Simulation summary

Task: estimate the RPBE//rev-vdW-DF2 result for the reaction Ta((CH3)3CN)(HN(CH3)2)(N(CH3)2)2(NH2)* → Ta((CH3)3CN)(N(CH3)2)2(NH2)* + HN(CH3)2* on N-terminated ε-TaN(10-11) (remark: this method puts whole depositions too far uphill).
Answer: surface reaction energy ΔE, each adsorbate in its own cell -2.35 eV

Q: What does DFT-HSE06 give for the Zn_Ga–Si_Ga pair in IGZO (InGaZnO4) (space group P2/m, no. 10) (cation-ordered structure, total magnetic moment 1 μB for q = +1 and 0 μB for q = 0) (remark: from an extrapolated curve; such values missed their lab check)?
A: The reorganisation energy λ for q = +1, starting at the q = 0 equilibrium geometry is 0.66 eV and the Huang–Rhys factor for lattice relaxation after the charge-state change 0 → +1, evaluated in charge state +1 is 20.